Calculated properties

## monoclinic hafnium oxide (P21/c), Ru interstitial defect, net spin moment: 2 μB for charge +4, 1 μB for charge +3
DFT-r2SCAN results
remark: an unsure charge correction; such values missed their lab check
emission bandwidth at 0 K for electron capture by a center of charge +4: 0.49 eV